Computed values

We ran SCAN+rVV10 on Te2AsPSe (C2/m) (remark: doubtful: the cell and its end members may not have kept one structure) and found that its ΔE_mix vs. R-3m Te2As2Se and R-3m Te2P2Se is 3.474 meV per atom.